Calculations on the (10$\bar{1}$0) face of Zr$_2$VN$_3$ in P$\bar{3}$m1, #164 (10.9 Å thick film) with DFT (PBE) (remark: doubtful: it includes the strain energy of another functional's geometry) yield a γ$_{surf}$ of 2.31 J/m².

With HSEsol, we obtain for the (11-20) surface of WN2 in P-6m2 (5.8 Å film) a work function of 3.89 eV.

Calculations on GeSi2C2Sn in P3m1 with DFT (PBE) (remark: doubtful: it includes the strain energy of another functional's geometry) yield a heat of formation of 0.49 eV/atom.

Calculations on the (0001) face of Cu$_2$Al$_3$ in P$\bar{3}$m1, #164 (10.1 Å thick film) with DFT (PBE) yield a γ$_{surf}$ of 1.21 J/m².